formula	symmetry	case	theory	remark	calculated VBM–CBM gap [eV]	lab value
BaSn3S4 (barium tin sulfide)	Pm, No. 6	-	an optimally tuned hybrid with spin-orbit coupling	-	1.33	-
Zn8In7Al8SbO32	C2/m	-	DD-RSH-CAM with spin-orbit coupling	-	3.14	-
spinel CdLu2Se4	-	-	G0W0 with spin-orbit coupling	-	1.88	-
Sr2Ca2Bi2O	I4/mmm	-	DD-r²SCANH with spin-orbit coupling	-	1.10	-
Sr23MgHf4O32 (strontium magnesium hafnium oxide)	Cmmm, No. 65	-	G0W0 with spin-orbit coupling	-	5.77	-
pyrochlore Sn2Er2O7	-	-	HSE06	4f levels left out	4.55	-
Fe4Ir	I4/m	-	r2SCAN	-	0.00	-
Ba3SrTa2O9	P-3m1	-	HSE06	-	5.05	-
Sc4GeTe4	C2/m, No. 12	-	r²SCAN+rVV10	-	0.00	-
SnS2	P42/nmc	-	HSE06+D3	-	2.09	SnS2 (hexagonal, P-3m1): band gap = 2.3 eV
BaP8 (barium phosphide)	P-1, No. 2	-	DD-r²SCANH with spin-orbit coupling	-	1.42	-
Sc2(CN2)3	R-3c	-	r²SCANh	-	4.49	-
cubic CeBaO3	-	-	HSE06	-	4.30	CeBaO3 (perovskite, Pnma): band gap = 3.2 eV
MnSb7As24Te48	Cm, No. 8	-	r²SCAN+rVV10	-	0.00	-
In2ThSe3 (indium thorium selenide)	P2_1/m, No. 11	-	HSE06	-	1.41	-
MoGa15Ge4Sb8Te4	P1	-	HSE06	-	0.52	-
Ba24ZrSn7O40	I-4m2	-	HSE06	-	3.04	-
chalcopyrite MgSnAs2	I-42d	-	G0W0 with spin-orbit coupling	-	1.36	-
CuHg2AlSe4 (copper mercury aluminum selenide)	I-4, No. 82	-	HSE06	-	0.83	-
D022-TiGa3	I4/mmm	no spin	r2SCAN	-	0.00	TiGa3 (tetragonal, I4/mmm): band gap = 0 eV (a metal, no gap)
Ir2Ga intermetallic	Pnma, No. 62	-	r²SCANh	-	0.00	-
LiMn2I6 (lithium manganese iodide)	C2/m, No. 12	-	r²SCAN+rVV10	-	0.00	-
WRu3 intermetallic	P6_3/mmc, No. 194	-	r2SCAN	-	0.00	-
TlAg16Ga7B8Se32	I-4	-	HSE06	-	1.71	-